Computed values

| Formula | Method | Remark | Result | experiment |
|---|---|---|---|---|
| a-La0.7Sr0.3O1.35/GaN stack | r2SCAN with hybrid band edges | a learned potential made the glass; this method failed a lab check: barrier for electrons | electron barrier 1.568 eV | - |
| Rh(111) bonded to Nb2C(0001) (anti-CdI2 type) | r2SCAN+rVV10 | - | spacing 2.18 Å | - |
| Fd-3m ScNi2(111) on R-3m Sr3P2O8(0001) | r2SCAN+rVV10 | this method failed a lab check: work of separation | work of separation 1.08 J/m² | - |
| Ir(001) bonded to Al2O3(100) (β-gallia structure) | r2SCAN+rVV10 | - | spacing 2.37 Å | - |
| R-3m CuGaO2(01-12) on F-43m CdSe(110) | r2SCAN+rVV10 | - | work of separation 0.73 J/m²; shortest distance across 2.46 Å; interface dipole -0.38 eV | - |
| orthorhombic InS(101) on a monoclinic BaBiO3(001) substrate | r2SCAN+rVV10 with HSE06 band edges | - | valence offset (film less substrate) -0.41 eV; conduction offset (film less substrate) 0.89 eV | - |
| CuAl2/β-Ga2O3(100) interface | r2SCAN with HSE06 band edges | this method failed its lab check | electron barrier 0.09 eV; hole barrier 4.10 eV | - |
| cubic CuBr(100) on a cubic GaAs(100) substrate, fit 2 | r2SCAN+rVV10 | not checked against measurements | valence offset (film less substrate) 0.69 eV; conduction offset (film less substrate) 0.64 eV | the interface of GaAs with CuBr: valence band offset 0.85 eV (GaAs's edge is the higher, photoemission), conduction band offset 0.74 eV (CuBr's edge is the higher, photoemission) |